TASK gives an O vacancy near the interface of HfO2/SiO2 on Si(001) (2.7 Å into the amorphous SiO2 from interface 2, the first interface of SiO2 with HfO2, at a site bonded to 2 Si) (remark: one site in one model; shallow levels aren't counted) a stable charge state throughout the Si band gap of 0.00 e.

HSE06 gives O interstitial close to the Si(001)/Si4O5N2 interface (0.8 Å into the Si from interface 2, bonded to 2 Si at charge 0) (remark: one site in one model; shallow levels aren't counted) a stable charge state throughout the Si band gap of 0.00 e.

r2SCAN predicts that a regular Si-Si bond near the SiO2/Si(001) interface (model 2) (distance from interface 1 into the Si: 1.9 Å) (remark: one site in one model; shallow levels aren't counted) has a stable charge state throughout the Si band gap of 0.00 e.

TASK predicts that interstitial H near the interface of HfO2 on Si(001) (0.3 Å into the Si from interface 1, the upper (001) face of Si against HfO2, bonded to 1 O at charge +1, bonded to 2 Hf at charge -1) (remark: one site in one model; shallow levels aren't counted; its depth differs with its charge) has a stable charge state throughout the Si band gap of 1 e.

HISS gives oxygen vacancy near the interface of silicon (001) with Si2N2O (interface 2, depth 2.3 Å into a-Si2N2O, 2 silicon neighbors) (remark: one site in one model; shallow levels aren't counted) a stable charge state throughout the Si band gap of 0.00 e.